Task: estimate the DFT-PBEsol result for As on the Si site (site 1 of 2) in PdIrNb2Si2 (Pmc2_1) (1 of 8 replaced).
Answer: density of states within about 0.4 eV of the Fermi level 0.532 states/eV per atom

Task: estimate the DFT-PBEsol result for a neutral Si interstitial in Ge5Si3 (Amm2) (Ge-rich environment, 48 atoms per supercell) (remark: doubtful: this method may have relaxed the cell to another structure than the given one).
Answer: formation energy 3.20 eV

Task: estimate the DFT-HSE06 result for Mn on the Co site (site 1 of 3) in Co7B3 (P6_3mc) (1 of 28 replaced) (remark: doubtful: the cell isn't fully relaxed).
Answer: density of states within about 0.4 eV of the Fermi level 0.150 states/eV per atom, spin polarisation near the Fermi level 25.39 %, net spin moment of the cell 46 μB and largest spin moment on one atom 3.506 μB

Q: What does DFT-PBEsol give for the (110) surface plane of molybdenum dioxide (Fm-3m) (8.7 Å thin film)?
A: The work function is 3.85 eV.
In experiments on MoO2 (P21/c), the work function is 5.9 eV (photoemission spectroscopy).

Q: What does r²SCAN+SOC give for neutral Mg on the Rh site in AuPd2RhMg4 (R-3m) (32-atom supercell)?
A: The density of states within about 0.4 eV of the Fermi level is 0.367 states/eV per atom.

Task: estimate the DFT-r2SCAN result for Sr on the Hf site in dihafnium sulfide (P6_3/mmc) (1 of 16 replaced).
Answer: density of states within about 0.4 eV of the Fermi level 0.318 states/eV per atom

Task: estimate the r²SCAN+rVV10 result for the (11-20) surface of MoRhCo2 (P3m1) (4.0 Å film) (remark: doubtful: it includes the strain energy of another functional's geometry).
Answer: surface energy 2.71 J/m²

Task: estimate the DFT-PBEsol result for a neutral S vacancy in PtY4Se2S (P2/m) (32-atom supercell).
Answer: density of states within about 0.4 eV of the Fermi level 0.591 states/eV per atom

Task: estimate the DFT-PBEsol result for the (11-20) surface of Rh2Co5Ni (R3m) (6.4 Å film).
Answer: mean distance to the nearest neighbour 2.375 Å, distance between the film's outermost nuclei 5.146 Å and shortest distance between two atoms 2.305 Å

Q: What does PET-MAD-S 1.6 (machine-learned potential) give for neutral Ir on the Al site (site 1 of 3) in Al4Au3IrLa2 (P-4m2) (pure-element reservoirs, 30-atom supercell)?
A: The formation energy is 1.45 eV.

Q: What does PET-OMat-S (machine-learned potential) give for Co3Ni2Cu5 (P3m1)?
A: The formation energy is 0.04 eV per atom.

Q: What does r²SCAN+SOC give for the (10-10) surface plane of GaAuPd2Sc4 (R-3m) (6.7 Å thin film) (remark: doubtful: it includes the strain energy of another functional's geometry)?
A: The surface energy is 1.43 J/m².

Q: What does DFT-r2SCAN give for a neutral In-on-Zn antisite in ZnInF5 (C2/c) (28-atom cell, from the pure elements)?
A: The formation energy is 1.30 eV.

Task: estimate the DFT-PBEsol result for the (100) surface of LaRuSn3 (I4mm) (9.5 Å film) (remark: doubtful).
Answer: density of states within about 0.2 eV of the Fermi level 0.600 states/eV per atom

Task: estimate the DFT-HSE06 result for In2K3Br5 (I4/mmm).
Answer: calculated widest gap near the Fermi level 2.437 eV and calculated gap between filled and empty levels 2.437 eV

Q: What does DFT-r2SCAN give for Cr on the Si site in A15 trivanadium silicide (Pm-3n) (1 of 8 replaced)?
A: The density of states within about 0.4 eV of the Fermi level is 1.090 states/eV per atom.